First-principles data

We ran PBEsol on CdZn3S2Se2 (R3m) (+2.4% biaxial strain in the (11-20) plane) and found that its energy relative to the unstrained cell is 9.304 meV/atom and its mean in-plane stress, positive in tension is 2.777 GPa.
When Si4Ge3C (P-43m) is calculated with GFN1-xTB (tight binding), the density of states at the Fermi level is 0.104 states/eV per atom.
When Sr3Ru2O7 (I4/mmm) is calculated with r2SCAN (remark: doubtful: it includes the strain energy of another functional's geometry), the formation energy is -2.26 eV/atom.
We ran LDA on Ir (Im-3m) (remark: doubtful: it includes the strain energy of another functional's geometry) and found that its energy relative to the fcc structure is 696.5 meV/atom.
We ran PBEsol on ZnAl2SiN4 (Pm) and found that its computed band gap is 2.41 eV.
We ran PBEsol on half-Heusler ScNiSb (F-43m) and found that its computed smallest direct gap is 1.296 eV.
We ran PBEsol on AuBiTe2 (R3m) (remark: doubtful) and found that its lattice constant c is 23.34 Å.
When BaSr3Pb4 (Cm) (-1% biaxial strain in the (001) plane) is calculated with PBE, the lattice constant a is 10.27 Å, the lattice constant b is 9.384 Å, the lattice constant c is 6.837 Å, the density is 6.686 g/cm³, the mean distance to the nearest neighbour is 3.333 Å and the shortest distance from Pb to its first shell of neighbours is 3.132 Å.